At the MS-PBEl level, K2AuBr4 [P4/mmm] (remark: doubtful: a missing or small moment may come from starting with too little spin, or none) shows a density of states within about 0.4 eV of the Fermi energy of 0.336 states/eV per atom.